NbTa$_2$W$_3$ [Cmmm, No. 65], (010) facet, t$_{film}$ = 20.4 Å | DFT-HSE06 | work function φ: 4.88 eV
CN$_2$Ti$_3$ [Cmcm, No. 63], (010) facet, t$_{film}$ = 12.7 Å | DFT-PBEsol | work function φ: 3.45 eV
AuPd$_2$Zr [I4/mmm, No. 139], (100) facet, t$_{film}$ = 6.0 Å | DFT-HSE06 | work function φ: 4.15 eV
As$_2$Ga$_4$InSb$_3$ [I-4m2, No. 119], (100) facet, t$_{film}$ = 6.4 Å | DFT-PBEsol (remark: doubtful) | work function φ: 4.60 eV
GeS$_5$Sc$_6$ [C2/m, No. 12], (010) facet, t$_{film}$ = 11.0 Å | HSE12s | work function φ: 2.86 eV
AgCoLa$_2$ [P2$_1$/m, No. 11], (010) facet, t$_{film}$ = 8.9 Å | MS-B86bl | work function φ: 2.45 eV
BiGaTe$_2$ [R-3m, No. 166], (10-10) facet, t$_{film}$ = 6.3 Å | DFT-r2SCAN | work function φ: 4.31 eV
PtSiZr [P-62m, No. 189], (10-10) facet, t$_{film}$ = 9.5 Å | HSE12 | work function φ: 4.32 eV
Cu$_4$Pt$_7$ [P-1, No. 2], (010) facet, t$_{film}$ = 13.8 Å | DFT-PBEsol | work function φ: 5.25 eV
Ag$_3$Ti$_4$ [I4/mmm, No. 139], (110) facet, t$_{film}$ = 6.1 Å | DFT-r2SCAN | work function φ: 3.94 eV
Cu6Al [R-3m], (11-20) surface, 3.9 Å film | DFT-HSE06 | work function φ: 4.45 eV
Mo$_2$NbSe$_4$Te$_2$ [Cm, No. 8], ultrathin sheet, 2 ML | vdW-DF | work function φ: 5.28 eV
Bi$_2$GaZr$_6$ [P-62m, No. 189], (10-10) facet, t$_{film}$ = 19.9 Å | DFT-r2SCAN | work function φ: 3.59 eV
GeNbNi [Pnma, No. 62], (100) facet, t$_{film}$ = 9.4 Å | vdW-DF3-opt1 | work function φ: 4.93 eV
CuScY [P4/nmm, No. 129], (101) facet, t$_{film}$ = 11.1 Å | DFT (LDA) | work function φ: 2.96 eV
HfAu5 [C2/m], (100) surface, 13.2 Å film | DFT-PBEsol | work function φ: 5.10 eV